First-principles data

According to DSH, Rh2O3(II)-type Ga₂O₃ (+0.5% (010) biaxial strain) has a theoretical direct band gap of 5.589 eV. In experiments on unstrained Ga2O3 (β, C2/m), the smallest direct gap is 4.9 eV (ARPES). At the DFT-HSE06 level, Na3WO3F3 in R3 (+1.2% uniaxial strain along [0001]) shows a theoretical direct band gap of 6.369 eV.